Crystal; Case; Method; Remark; ΔEFS of an interstitial solute, bulk MoSi2 site to TiN fracture surface (negative if bound) [eV]
interstitial B at the coincidence interface of tetragonal MoSi2(110) with TiN(001); 1 solute per 1.06 nm², 6:12 surface unit cell match, twist angle 1.7°, TiN strain 2.7% and -3.8%; r2SCAN meta-GGA; "not checked against measurements; an idealized interface, with no sites tried inside the TiN"; -0.30